O_i near the a-Al2O3/a-InGa3Zn2O8 interface, a-Al2O3 side, 2.4 Å from interface 1, nearest neighbors 3 Al and 1 O (q = 0), 4 Al (q = -2) / TASK (remark: one site in one model; a metastable level in HSE06; the same calculation in HSE06 missed its lab check) / thermodynamic transition level ε(0/-1) relative to the valence band maximum of amorphous InGa3Zn2O8: 1.30 eV / thermodynamic transition level ε(-1/-2) relative to the valence band maximum of amorphous InGa3Zn2O8: 1.37 eV
substitutional nitrogen (N_O) near the interface in an amorphous HfO2-on-InGa3Zn2O8 stack, both layers amorphous, d = 1.1 Å from interface 1 into a-HfO2, local coordination 3 × Hf / DFT-r2SCAN (remark: one site in one model; a metastable level in HSE06; includes a wider rearrangement of the stack; not converged with the cell's size; the same calculation in HSE06 missed its lab check) / thermodynamic transition level ε(+2/+1) relative to the valence band maximum of amorphous InGa3Zn2O8: 1.48 eV / thermodynamic transition level ε(+1/0) relative to the valence band maximum of amorphous InGa3Zn2O8: 1.42 eV